At the GGA-PBEsol level, a neutral vacant Ni site (VNi) in NiFe$_{2}$Mn [No. 139] (36-atom cell) (remark: doubtful) shows a mean outward shift of the defect site's first shell of neighbours of -0.080 Å and a largest shift of a host atom of 0.223 Å. At the HSE level, a neutral Te-on-S antisite in Pb6S2Se3Te [P-3m1] (48-atom cell) shows a mean outward shift of the defect site's first shell of neighbours of 0.142 Å and a largest shift of a host atom of 0.176 Å. At the r²SCAN level, a neutral vacant Mo site (VMo) (site 4 of 4) in Mo$_{15}$Nb [No. 221] (32-atom cell) shows a mean outward shift of the defect site's first shell of neighbours of -0.018 Å and a largest shift of a host atom of 0.067 Å. According to r²SCAN, neutral N on the As site (NAs) in ZnLaAsN [No. 186] (32-atom cell) has a mean outward shift of the defect site's first shell of neighbours of -0.548 Å and a largest shift of a host atom of 0.557 Å.